Calculated properties

a normal Si-Si bond near the interface between SiO2 and Si0.75Ge0.25(001) strained to the Si lattice constant (1.5 Å into the Si0.75Ge0.25 from interface 1, total charge 0, reaction: Si-Si + HF → Si-F + H-Si) was studied in HSE06 (remark: one path at one site in one model; more than one step, with one saddle converged; not checked against measurements), where its energy of the transition state relative to the neutral site alone and HF in the gas equals 1.76 eV.

F impurity at the fcc-Cu Σ13(431)[-111] STGB (one solute atom per 0.98 nm²) was studied in r2SCAN (remark: not checked against measurements), where its free-surface segregation energy from a substitutional site in bulk Cu (negative if bound) (solute at its most stable site on either fracture surface) equals -2.75 eV.

Within r2SCAN, one impact of a neutral 50 eV Ar atom on rearranged form of bare β-Si3N4(0001) (incident at 75° from the normal, on a line that passes 0.98 Å from N at the top and 1.38 Å from Si 0.6 Å below the top, slab at 0 K, at the moment of the greatest force on the projectile) (remark: not checked against measurements; one trajectory, not a mean) is found to have a potential energy (relative to the slab at rest and the projectile far away) of 8.75 eV.

Within r²SCAN ΔSCF on r²SCAN+rVV10 geometries, an N atom (bonded to 2 C and Sn; one of 2 alike) of intact adsorbed Sn(NMe2)4 on clean Al(111) (coverage 0.91 per nm²) (remark: not checked against measurements; partly dissociated, with a bond stretched by over 18%; at best metastable, as a reacted form is lower; a charge-transfer final state, so the main line may lie higher) is found to have a core-level N 1s binding-energy shift (relative to N bonded to 2 C and Sn in gaseous Sn(NMe2)4, after adding the adsorbate-free surface's work function) of -1.67 eV and a final-state (screening) part of the N 1s shift (relative to N bonded to 2 C and Sn in gaseous Sn(NMe2)4, after adding the adsorbate-free surface's work function) of -1.83 eV.

an added Ru atom in a-CaMgSi2O6 (charge 0, mean over cells' lowest sites) was studied in PBEsol on r²SCAN geometries (remark: not checked against measurements; a learned potential made the glass), where its solution energy (against bulk Ru) equals 4.42 eV and its solution energy (against a free Ru atom) equals -3.35 eV.

the C54 TiSi2(001)/3C-SiC(111) (Si-terminated) coincidence interface with W at a substitutional Si site (substituting on the most open Si site, one solute atom per 0.59 nm², matched at 3:7 surface cells, rotated by 10.7°, SiC strained by 1.6% and 1%, with a the shortest axis and c the longest) was studied in r2SCAN (remark: not checked against measurements; an idealized interface, with no sites tried inside the SiC), where its segregation energy from a substitutional site in bulk TiSi2 (negative if bound) equals -2.73 eV.

Within ωB97M-V//r²SCAN+rVV10, the reaction Mn(THF)2* + 2 Cl* → Mn vacancy + MnCl2(THF)2(g) at a top Mn atom (originally bonded to 5 Cl) on MnCl2(10-14) (1.58 nm² cell) (remark: not checked against measurements; a state may be metastable) is found to have a desorption energy of the etch product of 2.76 eV.

The reaction Si-O + HCl → Si-Cl + H-O of one molecule with one Si-O bond in borophosphosilicate glass with three B and two P to 14 Si (modelled as Si28B6P4O75) (at one 1.61 Å bond picked for a low transition state, with the attacked Si bonded to 4 O, and the leaving O to 2 Si at an angle of 140° to the bond) was studied in transition-state theory on r²SCAN+rVV10 (remark: not checked against measurements; the glass is a bond-switching model; the highest of 2 saddles; the attacked bond doesn't fully break; no tunnelling or back reaction), where its log10 of the prefactor in s⁻¹ (including the zero-point term, 900 °C) equals 12.3.

chlorine-assisted abstraction CH3OH* + Cl* → CH3O* + HCl* on Ru(0001) precovered with 5.9 Cl per nm² (1.02 nm² cell) was studied in optB88-vdW//rev-vdW-DF2 (remark: not checked against measurements), where its reaction energy (each species adsorbed separately) equals 1.03 eV.

Al on Hf's site next to N on O's site in HfO2 in Pca21 (charge +3, spin 1/2, on the O site with 3 Hf at a mean 2.10 Å, about C1 symmetry, nucleus: Hf with 7 O at 2.06 to 2.29 Å, 3.08 Å from the atom with the most spin) was studied in PBEsol on HSE06 geometries (remark: the electron may be partly the host's own), where its net spin on the atom (in its Voronoi cell) equals 0.012 electrons.

Within PBEsol on HSE06 geometries, Cu on Ga's site in zinc-blende GaP in F-43m (charge 0, spin 1, about C3v symmetry, nucleus: Ga with 4 P at 2.34 to 2.37 Å, 3.9 Å from the atom with the most spin, mean of 3 alike) (remark: sensitive to the k-mesh) is found to have a net spin on the atom (in its Voronoi cell) of 0.003 electrons.

the surface reaction SiH(CH3)3(ads) → SiH(CH3)2(ads) + CH3(ads) on N(CH3)2-covered Mo(110) (4.5 N(CH3)2 per nm²) (1.12 nm² cell) was studied in r²SCAN+rVV10//rev-vdW-DF2 (remark: the same calculation in rev-vdW-DF2 missed its lab check on clean surfaces' barriers; the layer rearranges into a higher form than its reference, and a lower one may exist; the barrier may be too low, as DFT didn't follow the whole path), where its activation barrier from the adsorbed reactant equals 2.05 eV and its energy of the transition state relative to the gas-phase reactant equals 1.68 eV.

Within B2GP-PLYP-D3(BJ)//ωB97X-D3(BJ), the gas-phase dissociative ionization e⁻ + Cr(CO)4(SMe2) → Cr(CO)3(SMe2)⁺ + CO + 2 e⁻ (remark: not checked against measurements; a ground state's spin is unsure) is found to have a thermochemical threshold energy at 0 K of 9.13 eV.

polar orthorhombic (Pca21) Hf0.75Zr0.25O2 with Mg on 3.12% of the cation sites and compensating vacancies on 1.56% of the O sites (stress-free, one quasi-random Hf23Zr8MgO63 cell, uniform polarization reversal with the polar and spacer layers swapping roles) was studied in r2SCAN (remark: not checked against measurements; another path to the same state is lower), where its switching barrier equals 73.7 meV per formula unit.

A Ga atom (bonded to 4 O at 1.82 to 1.88 Å) (the lower in coupling of 2 such) in Ga-Zn-O in the amorphous phase (Ga:Zn at. ratio 5:1) (defect-free, quenched sample 5) was studied in LAK on r²SCAN geometries (remark: such values missed their lab check; a learned potential made the glass), where its quadrupole coupling C_Q of ⁷¹Ga equals -8.8 MHz.

Within B3LYP-D4/C-PCM, the third intermediate in the aqueous cleavage of the Ta-O bond of TaO(OH)2-OTaO(OH)2 (a cluster model of Ta2O5) by two HF (3 further explicit waters, etchant at 1 mol/L, its parts already together, a path on which the metal first binds the new group; at this point: with the bond whole and a new group other than water on the metal) is found to have a Ta-O distance (bond to the leaving group) of 2.128 Å.

polar orthorhombic (Pca21) HfO2 with La on 3.12% of the cation sites and P on 3.12% of the cation sites (stress-free, one quasi-random Hf30LaPO64 cell, single domain, axis 1 the long one and 3 along the polarization as counted from fluorite) was studied in r2SCAN (remark: not checked against measurements), where its piezoelectric constant e33 equals -1.16 C/m², its piezoelectric constant e31 equals -2.01 C/m², its piezoelectric constant e32 equals -1.44 C/m², its piezoelectric constant e15 equals -0.24 C/m² and its piezoelectric constant e24 equals 0.62 C/m².

C on Si's site next to a vacancy of O in α-quartz SiO2 in P3221 (net spin 0 μB at charge 0 and 1 μB at charge -1, in a metastable form at charge -1) was studied in DD-r²SCAN, where its mass-weighted displacement ΔQ between the charge states (0/-1) equals 5.49 amu^½ Å and its largest displacement of an atom between the charge states (0/-1) equals 0.58 Å.

Within r2SCAN, InSb (F-43m) at a substitutional Mg doping level of 9.0×10²⁰ cm⁻³ (In-site dopant fraction x = 6.25%) (periodic array of neutral dopants, at the undoped r2SCAN+rVV10 lattice) (remark: not checked against measurements) is found to have a mean linear lattice strain if the cell were freed of -0.137 %, a linear lattice strain per dopant density of -1.52 Å³ and a calculated change in the band gap from the dopants' lattice strain alone of 0.025 eV.

Substitutional Mo on the Ga site in cubic GaAs (net spin 2 μB at charge +1 and 1 μB at charge 0) was studied in DD-r²SCAN (remark: the spin is unsure; such values missed their lab check), where its relaxation energy (charge +1, from the geometry of charge 0) equals 0.07 eV, its Huang Rhys factor (charge +1, from the geometry of charge 0) equals 3.3, its effective phonon energy (charge +1, along the +1/0 configuration coordinate) equals 20 meV, its relaxation energy (charge 0, from the geometry of charge +1) equals 0.07 eV, its Huang Rhys factor (charge 0, from the geometry of charge +1) equals 3.3 and its effective phonon energy (charge 0, along the +1/0 configuration coordinate) equals 20 meV.

a Si3≡Si• dangling bond near the HfSiO4/Si(001) interface (0.6 Å into the Si from interface 1, the upper (001) face of Si against HfSiO4, total charge 0, reaction: Si-H + HCl → Si-Cl + H2) was studied in HISS + transition-state theory with a kT/h prefactor (remark: one path at one site in one model; not checked against measurements), where its log10 of the zero-point-corrected forward rate per second (at 125 °C) equals 7.0, its log10 of the zero-point-corrected forward rate per second (at 400 °C) equals 9.6, its log10 of the zero-point-corrected reverse rate per second (at 125 °C) equals -3.1 and its log10 of the zero-point-corrected reverse rate per second (at 400 °C) equals 3.6.

Within r²SCAN-D4//ωB97X-D3(BJ), the gas-phase ion-pair formation e⁻ + MoO(NMe2) → MoO⁻ + NMe2⁺ (rearranged) + e⁻ (remark: not checked against measurements; a ground state's spin is unsure) is found to have a thermochemical threshold energy at 0 K of 8.61 eV.

Within r²SCAN+rVV10, perovskite SrZrO3 with 1 Mg for Zr and 2 La for Sr in 8 formula units (lowest arrangement found, stress-free, space group P1) (remark: not checked against measurements) is found to have an effective coordination number of La of 7.3, a largest displacement of La from its ideal site of 0.35 Å, a mean bond length of Zr of 2.095 Å, a shortest bond of Zr of 2.027 Å, an effective coordination number of Zr of 6 and a largest displacement of Zr from its ideal site of 0.04 Å.

Si vacancy migration in RuSi in Pm-3m, No. 221 (self-diffusion, rich limits set by the pure elements or spontaneous vacancies, ignoring other compounds) was studied in RPBE on r²SCAN geometries (remark: the same calculation in r2SCAN missed its lab check; diffusion in real samples may be far faster), where its activation energy of diffusion with equilibrium vacancies (Ru-rich) equals 1.76 eV and its activation energy of diffusion with equilibrium vacancies (Si-rich) equals 2.23 eV.

Within transition-state theory with Eckart tunneling on PW6B95-D3(BJ)//ωB97X-D3(BJ), the gas-phase ligand exchange GeH4 + Al(N(CH3)2)3 → GeH3N(CH3)2 + AlH(N(CH3)2)2 (remark: not checked against measurements) is found to have a log10 of the rate constant in cm³ molecule⁻¹ s⁻¹ (100 °C, high-pressure limit) of -20.9, a log10 of the rate constant in cm³ molecule⁻¹ s⁻¹ (200 °C, high-pressure limit) of -19.4, a log10 of the rate constant in cm³ molecule⁻¹ s⁻¹ (300 °C, high-pressure limit) of -18.4 and a log10 of the rate constant in cm³ molecule⁻¹ s⁻¹ (400 °C, high-pressure limit) of -17.6.

Within HSE06, a pair made of substitutional Ge on the Al site and substitutional Zn on the Al site in alpha-Al2O3 (charge +1, spin 1/2, about C1 symmetry, nucleus: O with 3 Al at 1.85 to 1.95 Å and 1 Zn at 1.93 Å, 2.7 Å from the atom with the most spin) is found to have an isotropic ¹⁷O hyperfine coupling a of -23.1 MHz, an axial ¹⁷O hyperfine coupling b (A∥ = a + 2b) of -26.3 MHz, a quadrupole coupling eQVzz/h of ¹⁷O of -3.98 MHz, a field-gradient asymmetry η of 0.74, a net spin on the atom (in its Voronoi cell) of 0.153 electrons and a net s spin on the atom (in its PAW sphere) of 0.004 electrons.

Within HSE06, substitutional gallium (Ga_Hf) near the interface in an amorphous HfO2-on-In3GaZn2O8 stack, both layers amorphous (0.1 Å into the amorphous In3GaZn2O8 from interface 1, at a site bonded to 6 O) (remark: one site in one model) is found to have a net spin moment (charge state +1) of 0.00 μB, a length of the Ga atom's shortest bond, to O (charge state +1) of 1.885 Å and an intrinsic atomic orbital (IAO) charge of the Ga atom (charge state +1) of 1.03 e.

Within r²SCAN+rVV10, the reaction Si-O + HCl → Si-Cl + H-O of one molecule with one Si-O bond in Hf2Si2O5N2 (amorphous) (at one 1.7 Å bond picked as typical, with the attacked Si bonded to 3 O and 1 N, and the leaving O to 2 Si and 1 Hf at angles of 121° and 127° to the bond) (remark: a learned potential made the glass; the molecule splits at another bond first) is found to have a calculated gap of the cell at Γ (in the product) of 3.22 eV.

Within r2SCAN, an O atom (bonded to 1 Ga and 2 Zn; 2.50 Å from the defect) at an O vacancy holding two H (charge 0; as two H on metals; the missing O was bonded to 2 Ga and 2 Zn; nearest metals Ga at 2.2 Å, Ga at 2.4 Å, Zn at 2.5 Å, Zn at 2.6 Å and Ga at 3.6 Å) in amorphous Ga-Zn oxide (Ga:Zn = 2:1) (remark: not checked against measurements; a learned potential made the glass; with the core hole its sign may differ) is found to have an initial-state O 1s binding-energy shift (relative to its element's mean in the defect-free film) of -0.69 eV and an initial-state O 1s binding-energy shift (relative to the same atom without the defect) of -0.39 eV.

Within r²SCAN with semicore states, an O atom (bonded to 3 In and 1 Ga at 2.09 to 2.23 Å) in a-In–Ga–Zn–O with cation ratio In:Ga:Zn = 5:1:6 (defect-free, quenched sample 6) (remark: such values missed their lab check; a learned potential made the glass) is found to have a quadrupole coupling C_Q of ¹⁷O of -2.08 MHz.

A pair made of substitutional Y on the Zr site and the O vacancy in ordered Hf0.5Zr0.5O2 in Pc, No. 7 (polar orthorhombic phase, Hf and Zr in alternate (001) planes, charge 0, spin 1/2, on the O site with 1 Hf and 2 Zr at a mean 2.11 Å, about C1 symmetry, nucleus: Hf with 6 O at 2.03 to 2.20 Å, with the most spin) was studied in DD-PBE0 on HSE06 geometries, where its net spin on the atom (in its Voronoi cell) equals 0.232 electrons.

Within r2SCAN, an In atom (with a share of the trapped electrons; neighbours O at 2.12, 2.23, 2.36 and 2.37 Å; nearest metal Zn at 2.66 Å; 3.88 Å from the defect) at an O vacancy with one H 6.0 Å away (charge -1; as H on metal; the missing O was bonded to 1 In and 2 Ga; the metals nearest to the vacant site are In at 2.0 Å, Zn at 2.3 Å, Ga at 2.5 Å, Ga at 3.0 Å and In at 3.1 Å) in a-In–Ga–Zn–O with cation ratio In:Ga:Zn = 2:3:1 (remark: such values missed their lab check, which had only other elements; a learned potential made the glass; it may ionize in a larger cell; metals trap two of the electrons, and in HSE06 such forms are almost never as stable as charge +1) is found to have a quadrupole coupling C_Q of ¹¹⁵In of -224 MHz and a field-gradient asymmetry η of 0.63.